DFT results

According to transition-state theory on optB88-vdW//r²SCAN+rVV10, the reaction O-H* + SiH2I2 → O-SiHI2* + H2 at a full inhibitor layer of (dimethylamino)trimethylsilane (bound by SiMe3(NMe2) + H* → SiC3H9* + C2H7N; 2.8 per nm²), less one molecule per cell, on amorphous SiO2 with 4.1 OH/nm² (1.45 nm² surface unit cell, gas-phase pressure of 10 Pa) (remark: not checked against measurements; a higher saddle may lie on the way; an unconfirmed saddle; one patch of a glass that a learned potential made; the slab has a lower form; with estimated vibrations) has a common logarithm of the forward reaction rate coefficient (per second, from the adsorbed state) at 400 °C of -1.5. According to transition-state theory on rev-vdW-DF2//r²SCAN+rVV10, the reaction MoCl5 → MoCl4* + Cl* at a full inhibitor layer of (dimethylamino)trimethylsilane (bound by SiMe3(NMe2) → SiC3H9* + C2H6N*; 1.2 per nm²), less one molecule per cell, on (110) face of tungsten with a half monolayer of atomic oxygen adsorbed in threefold hollow positions (2×1 periodicity) (1.70 nm² surface unit cell, gas-phase pressure of 10 Pa) (remark: not checked against measurements; from a constrained structure, not a true saddle; with estimated vibrations) has a common logarithm of the forward reaction rate coefficient (per second, from the adsorbed state) at 400 °C of 8.2. According to transition-state theory on rev-vdW-DF2//r²SCAN+rVV10, the reaction [C8H17S]* + HfCp(NMe2)3 → NMe2* + [C8H17S]Hf(C5H5)(NMe2)2 (HfCp(NMe2)3 = (cyclopentadienyl)tris(dimethylamido)hafnium) at a full inhibitor layer of 1-octanethiol (bound by OctSH → C8H17S* + ½ H2; 5.7 per nm²) on clean ruthenium (0001) surface (1.57 nm² surface unit cell, gas-phase pressure of 10 Pa) (remark: not checked against measurements; from a constrained structure, not a true saddle; with estimated vibrations) has a common logarithm of the forward reaction rate coefficient (per second, from the adsorbed state) at 250 °C of -90.3. At the transition-state theory on HSE06-D3(BJ)//r²SCAN+rVV10 level, the reaction O-H* + Ru(tmm)(CO)3 → O-Ru(CO)3(tmm·H)* (Ru(tmm)(CO)3 = tricarbonyl(trimethylenemethane)ruthenium) on hydroxylated m-HfO2(-111) (2.3 terminal OH/nm², 2.3 bridging OH/nm²) (1.31 nm² surface unit cell, gas-phase pressure of 10 Pa) (remark: r2SCAN+rVV10 missed its lab check on sticking probabilities; a lower path may exist; the adsorbed and transition states count from slightly different forms of the surface; the reference surface relaxed to a lower form; the surface rearranged as it relaxed; with estimated vibrations) shows a common logarithm of the forward reaction rate coefficient (per second, from the adsorbed state) at 250 °C of -1.1. According to transition-state theory on r²SCAN+rVV10, the reaction [C7H5O2]* + MoO2Cl2 → Cl* + [C7H5O2]MoO2Cl at a full inhibitor layer of benzoic acid (bound by PhCOOH + NH2* → C7H5O2* + NH3; 4.3 per nm²), less one molecule per cell, on a-Si3N4 surface bearing 4.3 NH2 groups and 4.3 NH groups per nm² (1.16 nm² surface unit cell, gas-phase pressure of 10 Pa) (remark: not checked against measurements; an unconfirmed saddle; its edge-sharing tetrahedra may be unusually reactive; one patch of a glass that a learned potential made; the slab has a lower form; with estimated vibrations) has a common logarithm of the forward reaction rate coefficient (per second, from the adsorbed state) at 400 °C of -2.1. According to transition-state theory on HSE06-D3(BJ)//r²SCAN+rVV10, the reaction O-H* + Ru(dmbd)(CO)3 → O-Ru(CO)3(dmbd·H)* (Ru(dmbd)(CO)3 = tricarbonyl(2,3-dimethylbutadiene)ruthenium) on hydroxylated (0001) surface of wurtzite ZnO with 5.6 bridging OH groups per nm² (1.08 nm² surface unit cell, gas-phase pressure of 10 Pa) (remark: r2SCAN+rVV10 missed its lab check on sticking probabilities; a lower path may exist; a lower, reacted state exists; the polar slab has an unscreened field; with estimated vibrations) has a common logarithm of the forward reaction rate coefficient (per second, from the adsorbed state) at 250 °C of -4.5. At the transition-state theory on ωB97M-V//r²SCAN+rVV10 level, the reaction Si2H6 → SiH2(SiH3)* + H* (with one of the surface's OH pulled off it and onto the Si, so that the unit has no bond to the surface) on amorphous Al2O3 with 7.2 OH/nm² (1.11 nm² surface unit cell, gas-phase pressure of 10 Pa) (remark: r2SCAN+rVV10 missed its lab check on sticking probabilities; a lower path may exist; includes a surface proton's move; one patch of a glass that a learned potential made; the saddle may be that of another motion; the slab has a lower form; with estimated vibrations) shows a common logarithm of the forward reaction rate coefficient (per second, from the adsorbed state) at 250 °C of -2.6. According to transition-state theory on ωB97M-V//r²SCAN+rVV10, the reaction [C2H3O2]* + MoO2Cl2 → Cl* + [C2H3O2]MoO2Cl* at a full inhibitor layer of acetic acid (bound by AcOH + OH* → C2H3O2* + H2O; 4.1 per nm²), less one molecule per cell, on amorphous MoO3, OH coverage 4.1 nm⁻² (native MoOx model) (1.46 nm² surface unit cell, gas-phase pressure of 10 Pa) (remark: not checked against measurements; a structure isn't fully relaxed; from a constrained structure, not a true saddle; one patch of a glass that a learned potential made; the reference layer relaxed to a lower form; with estimated vibrations) has a common logarithm of the forward reaction rate coefficient (per second, from the adsorbed state) at 400 °C of 8.8. At the transition-state theory on optB88-vdW//r²SCAN+rVV10 level, the reaction [C4H9S]* + TiBr4 → Br* + [C4H9S]TiBr3 at a full inhibitor layer of butanethiol (bound by BuSH → C4H9S* + ½ H2; 6.1 per nm²) on bare Cu(111) (1.48 nm² cell, gas at 10 Pa) (remark: not checked against measurements; an inhibitor lifts off the surface, over an unknown barrier; from a constrained structure, not a true saddle; includes a rearrangement of the surface; the top may be a constrained point on the way into the layer; with estimated vibrations) shows a common logarithm of the forward reaction rate coefficient (per second, from the adsorbed state) at 400 °C of -11.1. According to transition-state theory on rev-vdW-DF2//r²SCAN+rVV10, the reaction [C4H7O]* + MoCl5 → Cl* + [C4H7O]MoCl4* at a full inhibitor layer of butanal (bound by butanal → C4H7O* + ½ H2; 5.9 per nm²), less one molecule per cell, on clean molybdenum (110) surface (1.54 nm² surface unit cell, gas-phase pressure of 10 Pa) (remark: not checked against measurements; each molecule is taken to wait as the bound ion; from a constrained structure, not a true saddle; the adsorbed precursor is ionized, so this holds only at about one per cell; the rate leaves out the wait in a deeper state, so may be far too fast; the top may be a constrained point on the way into the layer; with estimated vibrations) has a common logarithm of the forward reaction rate coefficient (per second, from the adsorbed state) at 400 °C of 7.8. At the transition-state theory on optB88-vdW//r²SCAN+rVV10 level, the reaction Mo(MeCp)(CO)2(NO) → Mo(MeCp)(CO)(NO)* + CO (Mo(MeCp)(CO)2(NO) = dicarbonyl(methylcyclopentadienyl)(nitrosyl)molybdenum) on a-WO3 surface (4.1 OH nm⁻²) representing the native oxide of tungsten (1.46 nm² surface unit cell, gas-phase pressure of 10 Pa) (remark: r2SCAN+rVV10 missed its lab check on sticking probabilities; a lower path may exist; one patch of a glass that a learned potential made; with estimated vibrations) shows a common logarithm of the forward reaction rate coefficient (per second, from the adsorbed state) at 250 °C of 0.7. According to transition-state theory on optB88-vdW//r²SCAN+rVV10, the reaction Ta(NMe2)5 → Ta(NMe2)4* + NMe2* (Ta(NMe2)5 = pentakis(dimethylamido)tantalum) at a full inhibitor layer of acetic acid (bound by AcOH → C2H3O2* + ½ H2; 5.2 per nm²) on distorted cubic TaN(100), bare (1.54 nm² surface unit cell, gas-phase pressure of 10 Pa) (remark: not checked against measurements; from a constrained structure, not a true saddle; its electronic state is in doubt; the ideal slab's distortion is peculiar to this cell; with estimated vibrations) has a common logarithm of the forward reaction rate coefficient (per second, from the adsorbed state) at 250 °C of -30.0. At the transition-state theory on rev-vdW-DF2//r²SCAN+rVV10 level, the reaction Ge-H* + MoOCl4 → Ge-(MoOCl4·H)* on Si0.5Ge0.5(100) with Si–Ge dimers each carrying OH on the Si and H on the Ge, the OH alternating sides along the row (1.22 nm² surface unit cell, gas-phase pressure of 10 Pa) (remark: this method missed its lab check on sticking probabilities; an electron probably moves on adsorption; one random arrangement of the alloy; with estimated vibrations) shows a common logarithm of the forward reaction rate coefficient (per second, from the adsorbed state) at 250 °C of 1.2. At the transition-state theory on rev-vdW-DF2//r²SCAN+rVV10 level, the reaction Hf(NMe2)4 → C8H23HfN4* + H* (by C-H scission; Hf(NMe2)4 = tetrakis(dimethylamido)hafnium) at a full inhibitor layer of aniline (bound by aniline → C6H6N* + H*; 3.6 per nm²), less one molecule per cell, on bare CoSi2(111), ending in a Si-Co-Si trilayer (1.10 nm² cell, gas at 10 Pa) (remark: not checked against measurements; an unconfirmed saddle; with estimated vibrations) shows a common logarithm of the forward reaction rate coefficient (per second, from the adsorbed state) at 250 °C of -2.6. At the transition-state theory on optB88-vdW//r²SCAN+rVV10 level, the reaction ZrCl4 → ZrCl3* + Cl* at a full inhibitor layer of aniline (bound by aniline → C6H6N* + ½ H2; 4.5 per nm²) on clean TiN(100) surface (1.78 nm² surface unit cell, gas-phase pressure of 10 Pa) (remark: not checked against measurements; from a constrained structure, not a true saddle; other bonds change too; the inhibitors move aside, over an unknown barrier; the top may be a constrained point on the way into the layer; with estimated vibrations) shows a common logarithm of the forward reaction rate coefficient (per second, from the adsorbed state) at 250 °C of -2.6. At the transition-state theory on rev-vdW-DF2//r²SCAN+rVV10 level, the reaction Ru(EtCp)2 → Ru(EtCp)* + EtCp* (Ru(EtCp)2 = bis(ethylcyclopentadienyl)ruthenium) on disordered RuO2 layer on Ru(0001), with 3.8 OH per nm² (a model of ruthenium's native oxide) (1.57 nm² cell, gas at 10 Pa) (remark: this method missed its lab check on sticking probabilities; a lower path may exist; its electronic state is in doubt; one patch of a glass that a learned potential made; the saddle covers only part of the step; with estimated vibrations) shows a common logarithm of the forward reaction rate coefficient (per second, from the adsorbed state) at 250 °C of -4.8. At the transition-state theory on rev-vdW-DF2//r²SCAN+rVV10 level, the reaction Ru(tmm)(CO)3 → Ru(tmm)(CO)2* + CO (Ru(tmm)(CO)3 = tricarbonyl(trimethylenemethane)ruthenium) at a full inhibitor layer of ethanol (bound by EtOH + OH* → C2H5O* + H2O; 5.7 per nm²), less one molecule per cell, on (0001) surface of wurtzite CoO bearing 5.7 bridging OH groups per square nanometre, representing cobalt native oxide (1.40 nm² surface unit cell, gas-phase pressure of 10 Pa) (remark: not checked against measurements; from a constrained structure, not a true saddle; this method nearly closes the oxide's gap; with estimated vibrations) shows a common logarithm of the forward reaction rate coefficient (per second, from the adsorbed state) at 250 °C of -11.8. According to transition-state theory on rev-vdW-DF2//r²SCAN+rVV10, the reaction Si(nPr)(OMe)3 → Si(nPr)(OMe)2* + OMe* (with one of the surface's OH pulled off it and onto the Si in the product's settled form, so that the unit has no bond to the surface; Si(nPr)(OMe)3 = trimethoxy(propyl)silane) on Cu2O(100) with 5.6 bridging OH/nm² (model of native copper oxide) (1.43 nm² surface unit cell, gas-phase pressure of 10 Pa) (remark: this method missed its lab check on sticking probabilities; a lower path may exist; with estimated vibrations) has a common logarithm of the forward reaction rate coefficient (per second, from the adsorbed state) at 250 °C of -0.5.